| formula | symmetry | system | theory | remark | result |
|---|---|---|---|---|---|
| tausonite (strontium titanium trioxide) | - | phosphorus at an interstitial site (P_i) | r2SCAN with HSE06 band edges | a lower state may be missing; a charge may not be stable; an unsure finite-size correction; the host's gap is unsure | transition level above valence band (+5/+3) 2.56 eV; transition level below conduction band (+5/+3) 0.77 eV |
| monoclinic hafnium(IV) oxide | P21/c, #14 | substitutional bromine on the oxygen site (BrO), O sublattice position coordinated by 3 Hf atoms, mean separation 2.08 Å, total spin magnetization 1 μB (charge state +2), 0 μB (charge state +1) | HISS | it has rearranged away from the named sites; one charge is never the lowest (negative U); this method missed its lab check | transition level above valence band (+2/+1) 1.09 eV; transition level below conduction band (+2/+1) 5.49 eV |